Computed values

(110)-oriented HgOsY2 surface in No. 225
functional: r2SCAN+rVV10
workfunction: 3.6 eV

(110)-oriented Pd4P surface in No. 65
functional: DFT (r2SCAN)
workfunction: 4.5 eV

TiW3 in Immm, (112) surface
functional: DFT (r2SCAN)
workfunction: 4.8 eV

(110)-oriented Sc3BBi surface in No. 221
functional: r2SCAN+rVV10
workfunction: 2.8 eV

(121)-oriented Pt3P2 surface in No. 56
functional: DFT (r2SCAN)
workfunction: 5.1 eV

(001)-oriented Zr3Sc2Te10 surface in No. 12
functional: DFT (PBE)
workfunction: 5.4 eV

(100)-oriented rock-salt thorium(IV) carbide surface
functional: DFT (r2SCAN)
workfunction: 2.9 eV

(101)-oriented MnWB surface in No. 62
functional: DFT (r2SCAN)
workfunction: 4.5 eV